Simulation summary

ordered TiIn0.5Al0.5 (P4/mmm) by PET-OMAD-S (machine-learned potential) -> volume 17.1 Å³/atom
CuTiHf (P4/nmm) by PET-MAD-S 1.6 (machine-learned potential) -> elastic constant C44 84.40 GPa, Poisson's ratio (Hill average) 0.284, longitudinal speed of sound in a polycrystal 4.453 km/s, transverse speed of sound in a polycrystal 2.446 km/s, elastic Debye temperature 317.1 K
ordered Mg0.25Cd0.75O (Cmmm) by TPSS (remark: doubtful: it includes the strain energy of another functional's geometry) -> formation energy -1.45 eV/atom
InAs (P42/mnm), (001)-oriented surface, 6.5 Å film by mTASK -> electron affinity 3.82 eV; vs experiment: InAs (cubic, F-43m): electron affinity = 4.9 eV